DFT results

According to r²SCAN+rVV10, Fm-3m Pt(111)/Pm-3m NdHg(111) has a W_sep of 3.77 J m-2, a minimum distance across the interface d_min of 2.77 Å and a ΔΦ (Pt relative to NdHg) of 3.13 eV.

According to r²SCAN+rVV10, Fm-3m SrO(100)/P4/mmm Ca3BN3(110) has a W_sep of 0.941 J m-2, a minimum distance across the interface d_min of 2.52 Å and an interfacial dipole of -0.953 eV.

According to r²SCAN+rVV10, P4/mmm TiAl(110)/I-4 Zr3Te(100) has a W_sep of 2.54 J m-2, a minimum distance across the interface d_min of 2.53 Å and a ΔΦ (TiAl relative to Zr3Te) of 1.05 eV.

At the r²SCAN+rVV10 level, P63/mmc BN(0001)/C2/m In2Ge2O7(110), lattice match 2 shows a W_sep of 0.322 J m-2, a minimum distance across the interface d_min of 2.74 Å and an interfacial dipole of -0.194 eV.

According to r²SCAN+rVV10, Fm-3m KF(100) on Cmc21 Bi2GeO5(110), fit 2 has a W_sep of 0.428 J m-2, a minimum distance across the interface d_min of 2.24 Å and an interfacial dipole of -0.751 eV.

According to r²SCAN+rVV10, P-62m Pd2Si(0001)/P63mc ZnO(0001)B, lattice match 2 (remark: this method failed a lab check: work of separation) has a W_sep of 2.18 J m-2.

At the r²SCAN+rVV10 level, I41/a CaZnF4(001) on Fd-3m Si(100) shows a W_sep of 1.22 J m-2, a minimum distance across the interface d_min of 1.67 Å and an interfacial dipole of -0.744 eV.

At the r²SCAN+rVV10 level, Pca21 ZrO2(100)/Fd-3m C(100) shows a W_sep of 2.86 J m-2, a minimum distance across the interface d_min of 1.42 Å and an interfacial dipole of -1.51 eV.